Calculated properties

| crystal | symmetry | case | theory | remark | result | observed |
|---|---|---|---|---|---|---|
| Ta2BeSiO8 | I-4m2 | temperature: 300 | Boltzmann equation in r2SCAN | - | BTE-calculated mean phonon thermal conductivity κph at 300 K using the r²SCAN functional 13.83 W/(m K); minimum over directions of the lattice thermal conductivity κl at 300 K from r2SCAN Boltzmann transport 12.74 W/(m K); ratio of maximum to minimum directional lattice thermal conductivity at 300 K from the Boltzmann transport equation with the r2SCAN functional 1.13; average phonon linewidth-to-frequency ratio at 300 K from the Boltzmann transport equation with r2SCAN 1.40 %; Wigner coherence term as a fraction of the total lattice thermal conductivity at 300 K (r2SCAN, Boltzmann transport) 3.07 % | - |
| WMgYLiN4 | Pc | - | DFT-r2SCAN | - | calculated Eg^dir 3.61 eV | - |
| MoK3O4 | P-1 | - | r2SCAN+U | - | mean free path at which the normalized cumulative κph reaches 0.5 at 300 K in r²SCAN+U BTE calculations 8.9 nm; four-phonon scattering fraction for heat-carrying modes at 300 K from the Boltzmann transport equation with r2SCAN+U 14.6 % | - |
| MgO2 | P-6m2 | - | DFT-r2SCAN | - | density 3.10 g/cc; decomposition energy (negative if stable) 358 meV atom⁻¹; atomization energy per atom 4.10 eV/atom | MgO2 (Pa-3): density = 3.3 g/cm³, cohesive energy = 303.6 kcal/mol (single crystal, atomization enthalpy at 298.15 K) |
| Zr2MgH6 | R-3m | - | DFT-PBEsol | - | bulk modulus B0 103 GPa | - |
| ScGe3 | Pm-3m | - | DFT-r2SCAN | - | enthalpy of formation -0.22 eV/atom | - |
| MnCd2RbCsTe4 | Ima2 | - | r2SCAN+rVV10 | - | calculated energy gap 2.00 eV | - |
| TiSc2B4S | P-6m2 | spin-orbit: if heavy | DFT-r2SCAN | - | minimum over directions of the phonon-limited resistivity ρ at 300 K (r2SCAN, with SOC correction if any) 10.83 μΩ-cm; resistivity along the most resistive direction divided by that along the least resistive (r²SCAN, any spin-orbit correction included) 8.14; Ziman resistivity ρe-ph at T = 77 K (r²SCAN plus SOC correction, if any) 0.55 μΩ-cm; temperature coefficient of the phonon-limited resistivity at 300 K 0.508 % per K; Drude momentum relaxation time of electrons at 300 K in r2SCAN, with any spin-orbit coupling correction included 20.6 fs; plasma frequency ωp (r²SCAN, with any spin-orbit correction) 3.94 eV | - |
| ZnAgPd2 | I4/mmm | (210) surface plane | DFT-r2SCAN | - | workfunction 4.34 eV | - |
| Sn2TaSe2 | P63/mmc | - | rev-vdW-DF2 | - | average volume per atom 24.4 Å^3/atom | - |
| SrIn2O4 | Cmcm | - | DFT-r2SCAN | - | density 6.74 g/cc; decomposition energy (negative if stable) 39 meV atom⁻¹; atomization energy per atom 4.77 eV/atom | - |
| Th3P4-type Ti3N4 | I-43d | carriers: holes | a model fitted to full electron-phonon transport (PBEsol, on bands fitted to HSE06's, with spin-orbit coupling) | - | (S²σ)_max for holes 13 μW/(cm K²) | - |
| TiSn4S6 | Cc | (20-1) surface | r2SCAN+rVV10 | perhaps lowered by a distortion | surface energy per unit area 0.28 J/m2 | - |
| Zr4CdN6 | C2/m | - | DFT-PBEsol | - | magnetic moment 0.00 μB/atom | - |
| RhFeMgO4 | Imma | - | r2SCAN+U | - | enthalpy of formation -1.86 eV/atom | - |
| TbThSe2 | R-3m | - | DFT-r2SCAN | - | Allen-Dynes logarithmic average frequency ωln calculated with the r2SCAN functional 5.0 meV; r2SCAN London penetration depth λL in the clean limit 51 nm; coherence length ξ of the defect-free superconductor calculated with the r2SCAN functional 143 nm; r2SCAN superconducting gap anisotropy on the Fermi surface 86 %; λ⟨ω²⟩ (r2SCAN) 67 meV² | - |
| ScS | P63/mmc | - | DFT-r2SCAN | - | bulk modulus B0 107 GPa | - |
| HfTiTa3Nb3 | R-3m | - | DFT-r2SCAN | the magnetic order is undecided | magnetic moment 0.09 μB/atom | - |
| ZnI2Cl | C2 | - | r2SCANh | - | static dielectric constant κ 6.5 | - |
| GaBe2CuSe4 | I-4 | temperature: 300 | r2SCAN+rVV10 | - | max. principal κL (300 K, BTE, r2SCAN) 15.81 W/(m K); directionally averaged lattice thermal conductivity κl at 300 K for a monoisotopic composition (Peierls–Boltzmann equation, r2SCAN) 16.19 W/(m K); relative weight of four-phonon processes in the scattering of heat-conducting phonons at 300 K (r2SCAN Boltzmann transport) 8.4 %; κ-weighted median phonon MFP (r2SCAN, BTE, 300 K) 265.2 nm; a-axis lattice thermal conductivity at 300 K (r2SCAN, phonon BTE) 15.81 W/(m K); BTE-calculated b-direction phonon thermal conductivity κph at 300 K in r2SCAN 15.81 W/(m K) | - |
| lizardite (Mg3Si2O9H4) | P31m | - | r2SCAN+rVV10 | - | rigidity modulus 36 GPa; elastic modulus 93 GPa | Mg3Si2O9H4 (chrysotile): Young's modulus = 160 GPa (asbestos fibres, tensile, along fibre axis) |
| YNi2Si2 | I4/mmm | (105) surface, no spin | DFT-r2SCAN | - | workfunction 3.89 eV | - |
| PtPdFe2 | P4/mmm | - | DFT-r2SCAN | - | average volume per atom 13.8 Å^3/atom | - |
| Rb2Na2Se | R-3m | - | linear response in r2SCAN | - | electron-phonon coupling constant λ (r2SCAN) 0.19 | - |
| HgP4 | R-3m | - | HSE06+D3 | - | calculated Eg^dir 0.82 eV; density 5.14 g/cc; decomposition energy (negative if stable) 73 meV atom⁻¹ | - |
| Y3SbO3 | Pnma | - | DFT-r2SCAN | - | density 5.58 g/cc; atomization energy per atom 6.47 eV/atom | - |
| InIr2P | Pmmn | (101) surface plane | DFT-r2SCAN | - | surface energy per unit area 1.21 J/m2 | - |
| AlCo10Ta10Ge9 | P-4 | double counting: fixed, bands: r2scan, kelvin: 600, wavelength: 5000 | r2SCAN+DMFT at 600 K with a fixed double counting | - | energy gap of the paramagnetic phase in the DMFT optical-response calculation 0.0 eV | - |
| LiCuO2 | C2/m | - | r2SCAN+U | - | rigidity modulus 49 GPa; elastic modulus 126 GPa | - |
| ScO | P63/mmc | - | DFT-PBEsol | - | bulk modulus B0 193 GPa | - |
| Be3SiAs2Te2 | P-4m2 | - | DFT-HSE06 | - | calculated Eg^dir 1.49 eV | - |
| Ga4GeO4 | I-4 | - | DFT-r2SCAN | - | average volume per atom 15.6 Å^3/atom | - |